Calculated properties

Within rev-vdW-DF2, the decomposition of surface-bound CH3CH2I to surface-bound CH3CHI and H on Ir(111) with 7.8 coadsorbed CO per nm² (1.03 nm² surface supercell) (remark: the barrier may be too high, as the path starts above the reactants' lowest state; the layer rearranges into a higher form than its reference, and a lower one may exist) is found to have a C-H bond length in the transition state (breaking bond) of 1.43 angstrom, a ν‡ (magnitude of the imaginary frequency, fixed slab) of 661 cm-1, a total net Bader charge of the adsorbed species in the TS geometry of 0.33 e and a zero-point energy contribution to the forward activation barrier of -0.15 eV.